Calculated properties

| formula | symmetry | case | functional | work function Φ [eV] |
|---|---|---|---|---|
| PtPd2Te6 | R-3 | (11-20) surface, 10.5 Å film | HISS | 5.24 |